DFT results

α-cristobalite SiO2(101) with 4.9 single silanols per nm², V atom (in Cl2HOV; bonded to O and 2 Cl, and to O of the surface) of the adsorbed product of the step O-VCl3* + H2O → O-VCl2(OH)* + HCl (earlier: VCl4 binds at O-H and loses Cl as HCl), coverage 0.61 per nm² / r²SCAN ΔSCF on r²SCAN+rVV10 geometries (remark: its lab check passed, but had no case like this; its calibration, in a metal, may not carry over; the product may have lower forms; less sure, as electrons probably drifted into a level that the hole pulls down; about the mean of a spin-split line; less sure for a transition metal in a compound) / binding energy Eb of the vanadium 2p3/2 level with respect to the vacuum level of the surface without adsorbates (calibrated to one measured line): 522.51 eV